Simulation summary

[LDA] AgCu₃V₆ (Amm2) (remark: doubtful: it includes the strain energy of another functional's geometry): E_mix (ref. V₃Ag₂ and V₃Cu₂, both I4/mmm) = 25.37 meV atom⁻¹